DFT results

When OsO2 in Pa-3 is calculated with vdW-DF3-opt2, the density of states within about 0.4 eV of the Fermi energy is 0.543 states/eV per atom.
We ran r²SCAN on SnCdSe2 in C2/m and found that its density of states within about 0.4 eV of the Fermi energy is 0.157 states/eV per atom.